Computed values

Formula	Symmetry	Case	expt.	Functional	Result
Fe12GaN4	Im-3	-	-	r2SCAN	formation energy per atom 0.0 eV atom⁻¹
VO(AsO4)	P1	-	-	r2SCAN	calculated Eg^dir 2.58 eV
Os2Si3	P-4c2	-	Os2Si3 (orthorhombic, Pbcn): band gap = 2.3 eV	HSE06	calculated Eg^dir 1.38 eV
Ni3Pt3Ge2Si	P-62m	-	-	r2SCAN	G 57 GPa; E 157 GPa
PbFCl-type strontium fluoroiodide	-	-	-	HSE06	calculated Eg^dir 5.46 eV; calculated Eg^SOC 5.11 eV; density ρ 4.43 g/cc; signed distance to the hull of all other phases (positive above) -26 meV atom⁻¹
Sr2ClF3	P-3m1, No. 164	-	-	r2SCAN	electronic part of the relative permittivity at the r²SCAN level 2.55
Sm2Zn5As6	P3m1, No. 156	-	-	r2SCAN	volume 22 Å³/atom
Li2FeAlO4	P2/m	-	-	r2SCAN+U	volume 9 Å³/atom
NiPS	P213	-	-	PBE	formation energy per atom -0.4 eV atom⁻¹
Na8O(PO4)2	R-3, No. 148	-	-	r2SCAN	volume 14 Å³/atom
LaW2C2	I4/mmm, No. 139	-	-	r2SCAN	formation energy per atom 0.2 eV atom⁻¹
MoMnAs2	P63/mmc, No. 194	-	-	r2SCAN	G 60 GPa; E 152 GPa
HfIr2Be3	P6/mmm, No. 191	-	-	PBE	net magnetization 0.0 μ_B/atom
cubic europium titanate	-	-	-	PBE	formation energy per atom -3.1 eV atom⁻¹
KCrTe	P4/nmm	-	-	r2SCAN	density ρ 4.10 g/cc; signed distance to the hull of all other phases (positive above) 134 meV atom⁻¹; crystal binding energy relative to isolated atoms 2.84 eV atom⁻¹
TlGa4AsP4	R3m, No. 160	-	-	HSE06	calculated Eg 0.6 eV
NaCrTiO4	P21/m, No. 11	-	-	LDA	formation energy per atom -2.7 eV atom⁻¹
CsFeGeO4	I-4, No. 82	-	-	r2SCAN	formation energy per atom -1.8 eV atom⁻¹
Cu2FeTiS4	P-42m, No. 111	-	-	r2SCAN	density ρ 3.66 g/cc; signed distance to the hull of all other phases (positive above) 54 meV atom⁻¹; crystal binding energy relative to isolated atoms 4.43 eV atom⁻¹
K2CdGe	Cmcm, No. 63	-	-	r2SCAN	net magnetization 0.0 μ_B/atom
Mn2Rh	I4/mmm, No. 139	-	-	r2SCAN	formation energy per atom -0.4 eV atom⁻¹
MnPt15Al4	P4/mmm	-	-	r2SCAN	density ρ 17.37 g/cc; signed distance to the hull of all other phases (positive above) 17 meV atom⁻¹; crystal binding energy relative to isolated atoms 5.82 eV atom⁻¹; density of states at the Fermi level 0.73 per eV per atom
fcc cobalt monohydride	-	-	-	PBE	density ρ 7.84 g/cc; signed distance to the hull of all other phases (positive above) 34 meV atom⁻¹; crystal binding energy relative to isolated atoms 3.61 eV atom⁻¹; density of states at the Fermi level 0.61 per eV per atom
Na2LiScO2(N3)2	C2/m, No. 12	compare: mixture	-	RPBE	volume calculated with the RPBE functional 12.67 Å³/atom; energy of formation E_f at the RPBE level -0.843 eV atom⁻¹